Computed values

compound	space group	system	theory	remark	m_e* [m_e]
Ga2AlIn2P4As	Cm	-	DFT-PBEsol	-	0.09
In2Al3GaAs4Sb2	P1	-	hybrid DFT (HSE06)	-	0.08
TlBeBr3	C2/m	-	hybrid DFT (HSE06)	-	0.53
Cr2CaSrO8	I-4m2	-	r2SCAN+rVV10	-	1.37
WAl2O6	P-31m	-	DFT-PBEsol	-	1.51
H4MnSOCl2	C2	-	r2SCAN+D3(BJ)	doubtful	2.02
Tl2Li3Br5	C2/m	-	HISS	-	0.61
Al2Mg2Se3Te2	P-3m1	sheet, number of layers: 2	GAM	-	0.28
PbSn5Te6	C2/m	-	DFT (r2SCAN)	doubtful: the gap is so narrow that the bands may be inverted	0.12
RbSeS2	P1	-	DFT-PBEsol	-	0.79
TlFr4Br5	I4	-	LAK	-	0.79
Pb2BiLa3Sn2O12	R3	-	DFT (r2SCAN)	-	0.96